First-principles data

formula	space group	method	result
SrZnCoP2O8	#2	r2SCAN+U	size of the Zn NMR quadrupolar coupling CQ 17.6 MHz; highest Zn NQR frequency 5.14 MHz; cobalt electric field gradient (Vzz) 8.17 ×10²¹ V/m²; asymmetry parameter of the electric field gradient at Co 0.95; size of the Co NMR quadrupolar coupling CQ 83.0 MHz; highest Co NQR frequency 16.1 MHz
GaZnBa	#44	r2SCAN meta-GGA	size of the Ga NMR quadrupolar coupling CQ 8.84 MHz; highest Ga NQR frequency 4.52 MHz
Al2PtPdSc2Li2	#115	r2SCAN meta-GGA	size of the Pd NMR quadrupolar coupling CQ 20.9 MHz; highest Pd NQR frequency 6.27 MHz; aluminum electric field gradient (Vzz) 0.28 ×10²¹ V/m²; asymmetry parameter of the electric field gradient at Al 0.80; size of the Al NMR quadrupolar coupling CQ 1.00 MHz; highest Al NQR frequency 0.274 MHz
ZrMg3Sc2	#123	r2SCAN meta-GGA	size of the Zr NMR quadrupolar coupling CQ 8.25 MHz; highest Zr NQR frequency 2.47 MHz
TaSc6O12	#148	r2SCAN meta-GGA	size of the Ta NMR quadrupolar coupling CQ 1554 MHz; highest Ta NQR frequency 333 MHz
AlIr2TiCa	#119	r2SCAN meta-GGA	size of the Ti NMR quadrupolar coupling CQ 11.6 MHz; highest Ti NQR frequency 2.50 MHz; aluminum electric field gradient (Vzz) 0.75 ×10²¹ V/m²; asymmetry parameter of the electric field gradient at Al 0.00; size of the Al NMR quadrupolar coupling CQ 2.65 MHz; highest Al NQR frequency 0.794 MHz
C16H13BrN2O4S	#2	r2SCAN+rVV10	size of the Br NMR quadrupolar coupling CQ 552 MHz; highest Br NQR frequency 277 MHz
GaLaSr	#62	r2SCAN meta-GGA	size of the La NMR quadrupolar coupling CQ 37.6 MHz; highest La NQR frequency 8.02 MHz; gallium electric field gradient (Vzz) 1.77 ×10²¹ V/m²; asymmetry parameter of the electric field gradient at Ga 0.67; size of the Ga NMR quadrupolar coupling CQ 7.31 MHz; highest Ga NQR frequency 3.92 MHz
pyrochlore gadolinium hafnate	-	r2SCAN meta-GGA	size of the Hf NMR quadrupolar coupling CQ 2869 MHz; highest Hf NQR frequency 615 MHz
AgCuLa2Si2	#187	r2SCAN meta-GGA	size of the Cu NMR quadrupolar coupling CQ 44.3 MHz; highest Cu NQR frequency 22.1 MHz; silver electric field gradient (Vzz) 22.2 ×10²¹ V/m²; asymmetry parameter of the electric field gradient at Ag 0.00
IrLiRb2H6	#164	r2SCAN meta-GGA	size of the Li NMR quadrupolar coupling CQ 0.306 MHz; highest Li NQR frequency 0.153 MHz; hydrogen electric field gradient (Vzz) 1.14 ×10²¹ V/m²; asymmetry parameter of the electric field gradient at H 0.11; size of the H NMR quadrupolar coupling CQ 0.079 MHz; highest H NQR frequency 0.062 MHz
LaTiP2	R-3m	r2SCAN meta-GGA	size of the Ti NMR quadrupolar coupling CQ 7.60 MHz; highest Ti NQR frequency 1.63 MHz; phosphorus electric field gradient (Vzz) -0.13 ×10²¹ V/m²; asymmetry parameter of the electric field gradient at P 0.00